At the r2SCAN + spin-orbit coupling level, p-type conduction in Sr2Ti7O16 [No. 148] shows an absolute Seebeck coefficient S(T = 300 K) at doping level N = 1e+18 cm⁻³ of 714 uV/K, an absolute Seebeck coefficient S(T = 300 K) at doping level N = 1e+19 cm⁻³ of 516 uV/K, an absolute Seebeck coefficient S(T = 300 K) at doping level N = 1e+20 cm⁻³ of 321 uV/K and an absolute Seebeck coefficient S(T = 300 K) at doping level N = 1e+21 cm⁻³ of 146 uV/K. At the DFT-r2SCAN level, monoclinic lutetium sesquioxide [No. 12] (300 K) shows a phonon frequency at 50% of cumulative κ_lat (grain size 100 nm) of 85 cm-1 and a phonon frequency at 90% of cumulative κ_lat (grain size 100 nm) of 197 cm-1. According to DFT-r2SCAN, SrAlSiN3 [No. 4] has an elastic stiffness constant C11 of 310 GPa, an elastic stiffness constant C12 of 70.4 GPa, an elastic stiffness constant C13 of 128 GPa, an elastic stiffness constant C22 of 373 GPa, an elastic stiffness constant C23 of 90.2 GPa and an elastic stiffness constant C33 of 289 GPa. At the r2SCAN + spin-orbit coupling level, p-type conduction in BaSrMg2F8 [No. 82] (remark: The holes are so heavy that they may hop rather than move in bands, which the calculation assumes) shows an absolute Seebeck coefficient S(T = 300 K) at doping level N = 1e+18 cm⁻³ of 786 uV/K, an absolute Seebeck coefficient S(T = 300 K) at doping level N = 1e+19 cm⁻³ of 588 uV/K, an absolute Seebeck coefficient S(T = 300 K) at doping level N = 1e+20 cm⁻³ of 391 uV/K and an absolute Seebeck coefficient S(T = 300 K) at doping level N = 1e+21 cm⁻³ of 201 uV/K. At the r2SCAN+rVV10 and r2SCAN level, zinc indium selenide [No. 111] shows a band center of the strongest IR absorption of 192 cm-1, an integrated molar absorption coefficient of the strongest IR band of 329 km/mol, a sum of infrared (IR) band intensities of 1223 km/mol and a highest polar LO phonon frequency of 241 cm-1. At the r2SCAN+rVV10 level, hafnium tritelluride [No. 11] shows an rms atomic displacement of hafnium per Cartesian direction at 0 K of 0.033 angstrom and an rms atomic displacement of tellurium per Cartesian direction at 0 K of 0.039 angstrom. At the r2SCAN+U level, CaTaWO6 [No. 102] shows a vibrational free energy at 50 K of 68 meV/atom, a vibrational free energy at 100 K of 66 meV/atom, a vibrational free energy at 200 K of 57 meV/atom, a vibrational free energy at 298 K of 41 meV/atom, a vibrational free energy at 600 K of -45 meV/atom and a vibrational free energy at 1000 K of -214 meV/atom. At the DFT-r2SCAN level, delafossite YCuO2 [No. 166] shows a mean on-site force constant Φ_ii of Y of 217 N/m, a mean on-site force constant Φ_ii of Cu of 182 N/m and a mean on-site force constant Φ_ii of O of 200 N/m.